Simulation summary

| Compound | Space group | Functional | Cell volume per atom [Å³ per atom] |
|---|---|---|---|
| InGaAl2N4 | P3m1 | PET-MAD-S 1.6 (machine-learned potential) | 11.9 |
| TaAl | R-3m | MACE-MPA-0 (machine-learned potential) | 17.2 |